First-principles data

Task: estimate the r²SCAN on r²SCAN+rVV10 geometries result for an N atom (in C3H8N; bonded to 2 C, and to Si of the surface) of the adsorbed product of the step Hf(NEtMe)4 → Hf(NEtMe)3* + NEtMe* on bare (0001) β-Si$_{3}$N$_{4}$ (adsorbed at a surface density of 0.67 × 10¹⁴ per cm²) (remark: the surface is metastable, as it has a lower form; the product may have lower forms).
Answer: Bader charge of N (ground state) -1.55 e, Bader charge of N (with the core hole, counting its charge) -1.33 e and adsorbate's gain of Bader electrons with the core hole (which overstates the charge transfer) 0.19